First-principles data

r2SCAN + Kubo-Greenwood on PBEsol geometries gives randomly placed Sn atoms on Al sites in RuAl [Pm-3m] (25.0 per 100 lattice sites, or 50% of the Al sites, atoms at rest, averaged over directions) (remark: the extrapolation to zero broadening is over 20% unsure) a residual resistivity ρ_0 of 3.8 μΩ·cm and a ρ_res/c (c = defect concentration) of 0.15 μΩ cm per % of sites.
LDA + Kubo-Greenwood on PBEsol geometries predicts that a random distribution of Zn on the Al sublattice of tetragonal copper dialuminide (CuAl₂) [I4/mcm] (11.9 per 100 lattice sites, or 18% of the Al sites, atoms at rest, averaged over directions) has a residual resistivity ρ_0 of 6.0 μΩ·cm and a ρ_res/c (c = defect concentration) of 0.50 μΩ cm per % of sites.
PBEsol + Kubo-Greenwood predicts that a random distribution of Pt on the Al sublattice of cubic platinum dialuminide (PtAl₂) [Fm-3m] (5.8 per 100 lattice sites, or 9% of the Al sites, atoms at rest, averaged over directions) (remark: spin-orbit coupling, which is left out, would probably raise it) has a residual resistivity ρ_0 of 30.3 μΩ·cm and a ρ_res/c (c = defect concentration) of 5.2 μΩ cm per % of sites.
LDA + Kubo-Greenwood on PBEsol geometries predicts that a random distribution of Ar on the Co sublattice of cubic cobalt disilicide (CoSi₂) [Fm-3m] (5.8 per 100 lattice sites, or 17% of the Co sites, atoms at rest, averaged over directions) (remark: the lattice partly rebuilt itself on relaxing; a cell changed shape, which a film might not allow) has a residual resistivity ρ_0 of 254 μΩ·cm and a ρ_res/c (c = defect concentration) of 44 μΩ cm per % of sites.
r2SCAN + Kubo-Greenwood on PBEsol geometries gives a random distribution of Cl on the W sublattice of cubic tungsten (W) [Im-3m] (3.0 per 100 lattice sites, atoms at rest, averaged over directions) (remark: spin-orbit coupling, which is left out, would probably raise it) a residual resistivity ρ_0 of 37.9 μΩ·cm and a ρ_res/c (c = defect concentration) of 13 μΩ cm per % of sites.
PBEsol + Kubo-Greenwood predicts that a random distribution of In on the Mo sublattice of cubic molybdenum (Mo) [Im-3m] (3.0 per 100 lattice sites, atoms at rest, averaged over directions) has a residual resistivity ρ_0 of 21.3 μΩ·cm and a ρ_res/c (c = defect concentration) of 7.1 μΩ cm per % of sites.
PBEsol + Kubo-Greenwood predicts that randomly placed Ar atoms on Rh sites in Rh [Fm-3m] (2.9 per 100 lattice sites, atoms at rest, averaged over directions) has a residual resistivity ρ_0 of 11.7 μΩ·cm and a ρ_res/c (c = defect concentration) of 4.1 μΩ cm per % of sites.
LDA + Kubo-Greenwood on PBEsol geometries predicts that randomly placed Ru atoms on Al sites in Al3Sc [Pm-3m] (2.9 per 100 lattice sites, or 4% of the Al sites, atoms at rest, averaged over directions) has a residual resistivity ρ_0 of 65.6 μΩ·cm and a ρ_res/c (c = defect concentration) of 23 μΩ cm per % of sites.
r2SCAN + Kubo-Greenwood on PBEsol geometries gives a random distribution of W on the Ni sublattice of cubic nickel disilicide (NiSi₂) [Fm-3m] (2.9 per 100 lattice sites, or 9% of the Ni sites, atoms at rest, averaged over directions) a residual resistivity ρ_0 of 70.7 μΩ·cm and a ρ_res/c (c = defect concentration) of 24 μΩ cm per % of sites.
LDA + Kubo-Greenwood on PBEsol geometries predicts that a random distribution of As on the Ru sublattice of hexagonal ruthenium (Ru) [P6₃/mmc] (3.1 per 100 lattice sites, atoms at rest, averaged over directions) has a residual resistivity ρ_0 of 26.2 μΩ·cm and a ρ_res/c (c = defect concentration) of 8.4 μΩ cm per % of sites.
LDA + Kubo-Greenwood on PBEsol geometries predicts that randomly placed S atoms on Al sites in NiAl [Pm-3m] (11.8 per 100 lattice sites, or 24% of the Al sites, atoms at rest, averaged over directions) (remark: the lattice partly rebuilt itself on relaxing; not fully relaxed) has a residual resistivity ρ_0 of 126 μΩ·cm and a ρ_res/c (c = defect concentration) of 11 μΩ cm per % of sites.
PBEsol + Kubo-Greenwood predicts that antisite disorder in Nb3Al [Pm-3n] (long-range order parameter 0.75, where 1 is ordered and 0 random, atoms at rest, averaged over directions) (remark: not checked against measurements) has a residual resistivity ρ_0 of 83.0 μΩ·cm.
LDA + Kubo-Greenwood on PBEsol geometries predicts that a random distribution of W on the Ta sublattice of cubic tantalum (Ta) [Im-3m] (25.0 per 100 lattice sites, atoms at rest, averaged over directions) has a residual resistivity ρ_0 of 7.1 μΩ·cm and a ρ_res/c (c = defect concentration) of 0.28 μΩ cm per % of sites.
r2SCAN + Kubo-Greenwood on PBEsol geometries predicts that a random distribution of In on the Si sublattice of orthorhombic titanium disilicide (TiSi₂) [Fddd] (11.9 per 100 lattice sites, or 18% of the Si sites, atoms at rest, averaged over directions) has a residual resistivity ρ_0 of 57.2 μΩ·cm and a ρ_res/c (c = defect concentration) of 4.8 μΩ cm per % of sites.
PBEsol + Kubo-Greenwood predicts that atomic site-swapping disorder in cubic AlSc [Pm-3m] (long-range order parameter 0.00, where 1 is ordered and 0 random, begun with parallel moments, atoms at rest, averaged over directions, two spin channels in parallel) (remark: not checked against measurements; spin mixing could raise it; the lattice partly rebuilt itself on relaxing; a cell changed shape, which a film might not allow; relaxed without spin) has a residual resistivity ρ_0 of 169 μΩ·cm.
LDA + Kubo-Greenwood on PBEsol geometries gives a random distribution of Ru on the W sublattice of hexagonal tungsten carbide (WC) [P-6m2] (2.9 per 100 lattice sites, or 6% of the W sites, atoms at rest, averaged over directions) (remark: over 15% unsure, as the sampled cells differ; the extrapolation to zero broadening is over 20% unsure; the cells have too few levels near the Fermi level for a sure extrapolation) a residual resistivity ρ_0 of 101 μΩ·cm and a ρ_res/c (c = defect concentration) of 34 μΩ cm per % of sites.
r2SCAN + Kubo-Greenwood on PBEsol geometries predicts that a random distribution of Mo on the Hf sublattice of cubic hafnium nitride (HfN) [Fm-3m] (12.0 per 100 lattice sites, or 24% of the Hf sites, atoms at rest, averaged over directions) (remark: the true value may be far higher, owing to localization; functionals differ widely on it) has a residual resistivity ρ_0 of 325 μΩ·cm and a ρ_res/c (c = defect concentration) of 27 μΩ cm per % of sites.
PBEsol + Kubo-Greenwood predicts that randomly placed W atoms on Rh sites in RhAl [Pm-3m] (2.8 per 100 lattice sites, or 6% of the Rh sites, atoms at rest, averaged over directions) (remark: the extrapolation to zero broadening is over 20% unsure) has a residual resistivity ρ_0 of 69.7 μΩ·cm and a ρ_res/c (c = defect concentration) of 25 μΩ cm per % of sites.
LDA + Kubo-Greenwood on PBEsol geometries predicts that a random distribution of Mg on the Cu sublattice of cubic copper (Cu) [Fm-3m] (12.0 per 100 lattice sites, atoms at rest, averaged over directions) has a residual resistivity ρ_0 of 6.0 μΩ·cm and a ρ_res/c (c = defect concentration) of 0.50 μΩ cm per % of sites.
r2SCAN + Kubo-Greenwood on PBEsol geometries gives a random distribution of Ta on the Al sublattice of cubic aluminum (Al) [Fm-3m] (5.8 per 100 lattice sites, atoms at rest, averaged over directions) a residual resistivity ρ_0 of 40.6 μΩ·cm and a ρ_res/c (c = defect concentration) of 7.0 μΩ cm per % of sites.
r2SCAN + Kubo-Greenwood on PBEsol geometries gives Ru₃₆Al₂₄O₄₀ in amorphous form (melt-quenched, atoms at rest) (remark: this method missed its lab check on glasses; the true value may be far higher, owing to localization; its elements have begun to separate, so it may depend on the cell's size; a learned potential made the glass) a residual resistivity of 456 μΩ·cm.
LDA + Kubo-Greenwood on PBEsol geometries predicts that a random distribution of V on the Si sublattice of cubic trivanadium silicide (V₃Si) [Pm-3n] (6.2 per 100 lattice sites, or 25% of the Si sites, atoms at rest, averaged over directions) (remark: may be somewhat high, as the method gives the perfect crystal a resistivity too) has a residual resistivity ρ_0 of 70.9 μΩ·cm and a ρ_res/c (c = defect concentration) of 11 μΩ cm per % of sites.
PBEsol + Kubo-Greenwood predicts that a random distribution of Ti on the Al sublattice of tetragonal titanium trialuminide (Al₃Ti) [I4/mmm] (D022 structure, 12.0 per 100 lattice sites, or 16% of the Al sites, begun with parallel moments, atoms at rest, averaged over directions, two spin channels in parallel) (remark: spin mixing could raise it; from only two cells; relaxed without spin) has a residual resistivity ρ_0 of 176 μΩ·cm and a ρ_res/c (c = defect concentration) of 15 μΩ cm per % of sites.
r2SCAN + Kubo-Greenwood on PBEsol geometries gives a random distribution of Mo on the Ir sublattice of cubic iridium (Ir) [Fm-3m] (2.9 per 100 lattice sites, atoms at rest, averaged over directions) (remark: spin-orbit coupling, which is left out, would probably raise it) a residual resistivity ρ_0 of 5.5 μΩ·cm and a ρ_res/c (c = defect concentration) of 1.9 μΩ cm per % of sites.